Computed values

We ran DFT (PBEsol) on BeZnSeTe in P3m1, #156 ((0001)-plane biaxial strain: +3%) and found that its unit cell dimension a is 4.075 Å, its c-axis length is 6.489 Å, its mass per unit volume is 4.999 g/cm³, its average distance from each atom to its closest neighbor is 2.430 Å, its distance from tellurium to the closest atom in its first coordination shell is 2.432 Å and its longest Te–neighbour distance in the first coordination sphere is 2.568 Å.

We ran r2SCAN meta-GGA on ordered Ta₃.₅Nb₀.₅CN in Pm, #6 ((010)-plane biaxial strain: -1.2%) and found that its density of states within about 0.4 eV of the Fermi energy is 0.357 states/eV per atom, its energy difference ΔE with respect to the unstrained lattice is 6.813 meV per atom and its ⟨σ_∥⟩ (tension positive) is -6.689 GPa.